First-principles data

Task: estimate the r2SCAN+rVV10 result for CuNbO3(CO2) in No. 1.
Answer: density 3.69 g/cm³, energy above competing phases 72 meV/atom and cohesive energy 5.95 eV/atom

Task: estimate the r2SCAN result for CuCoSe2 in No. 8.
Answer: density 5.70 g/cm³, energy above competing phases 79 meV/atom, cohesive energy 3.66 eV/atom and states at Fermi level 0.72 per eV per atom